DFT results

compound; symmetry; method; result
La2Pt8NiPd; P6/mmm; r²SCAN+rVV10; E_form -0.77 eV per atom
KLuO2; P63/mmc; OFR2; E_form -2.86 eV per atom
Hg6SSe2Te3; Pmm2; N12; lowest zone-centre optic mode frequency (negative when imaginary) 17.91 cm-1
Sr2MgTe3; P-3m1; DFT-HSE06; bulk modulus 39 GPa